DFT results

| Crystal | Theory | Remark | Eth (thermochemical, 0 K) [eV] |
|---|---|---|---|
| electron-attachment-induced cleavage of vapor-phase BFBr2 into neutral BBr2 and the atomic fluorine anion | r²SCAN-D4//ωB97X-D3(BJ) | not checked against measurements | 3.56 |